formula  symmetry  measured  theory  remark  density of states within about 0.2 eV of the Fermi level [states/eV per atom]  mean Fermi velocity [10⁵ m/s]  spin polarisation near the Fermi level [%]  largest spin moment on one atom [μB]
MnPd  R-3m  MnPd (CuAuI type, P4/mmm): ordered moment = 4.4 μB (for Mn, 298 K, neutron diffraction)  PW91  not the ground state  0.701  5.098  -56.75  4.028